Pd5Ni (space group #155) by GGA-PBEsol => cell volume per atom 14.1 A^3/atom
Hf3Ti4C2N5 (space group #160) by r²SCAN => E_form -1.68 eV per atom
wolframite-type MgMoO4 (010) surface, 11.4 Å thick by WC => ionisation energy 6.62 eV
InAl3AsSb3 (space group P1), P substituting for As, 1 in 4 by r²SCAN => a 4.333 Å, b-axis length 7.491 Å, c 7.518 Å, average bond length at the dopant site (4 nearest neighbors) 2.463 Å, ΔV/V (per-atom volumes) -0.681 %
Co3Ni3Cu (0001) surface (space group #176), 10.0 Å thick by LDA => DOS near E_F (about ±0.2 eV) 1.284 states/eV per atom, spin polarization near the Fermi level -75.47 %, highest spin moment of any atom 1.692 μB
TiAu2 (space group #139), strontium on the titanium site, site fraction 1/9 by r²SCAN => DOS near E_F (about ±0.4 eV) 0.506 states/eV per atom, spin polarization near the Fermi level 36.04 %, total spin moment m_s of the cell 3.766 μB, highest spin moment of any atom 0.517 μB
SrBi2O4 (space group #166), freestanding sheet, layer count 1 by SevenNet-l3i5+D3(BJ) (machine-learned potential) => cleavage energy 0.39 J/m^2
BaSrCa2Au4In4 (space group #12) by MS1 (remark: doubtful: it includes the strain energy of another functional's geometry) => E_form -0.72 eV per atom